When SiCl4 adsorbed on dehydrated amorphous SiO2 with 1.4 free OH groups per nm² and strained, exposed Si atoms (1.45 nm² cell) is calculated with r2SCAN+rVV10 (remark: one patch of a glass that a learned potential made; the slab has a lower form), the change in the cell's dipole moment on adsorption (positive if its positive end points outward) is 0.10 e Å, the zero-point correction to the adsorption energy is 0.02 eV and the harmonic entropy of adsorption (250 °C, 1 bar) is -151 J/(mol K).

We ran r2SCAN+rVV10 on 1-hexyne adsorbed on NH2/NH-terminated amorphous Si3N4 (4.3 NH2/nm², 4.3 NH/nm²) (1.16 nm² cell) (remark: one patch of a glass that a learned potential made; the slab has a lower form) and found that its change in the cell's dipole moment on adsorption (positive if its positive end points outward) is -0.12 e Å, its zero-point correction to the adsorption energy is 0.03 eV and its harmonic entropy of adsorption (250 °C, 1 bar) is -173 J/(mol K).

We ran r2SCAN+rVV10 on Mo(C6H6)2 adsorbed on a-Al2O3 (7.2 OH/nm²) (1.11 nm² cell) (remark: one patch of a glass that a learned potential made; the slab has a lower form) and found that its change in the cell's dipole moment on adsorption (positive if its positive end points outward) is 0.18 e Å, its zero-point correction to the adsorption energy is 0.04 eV and its harmonic entropy of adsorption (250 °C, 1 bar) is -163 J/(mol K).

We ran r2SCAN+rVV10 on 1,2,4-triazole adsorbed on bare W(110) (1.13 nm² cell) and found that its change in the cell's dipole moment on adsorption (positive if its positive end points outward) is 0.44 e Å, its change in work function on adsorption is -0.71 eV, its zero-point correction to the adsorption energy is -0.05 eV and its harmonic entropy of adsorption (250 °C, 1 bar) is -201 J/(mol K).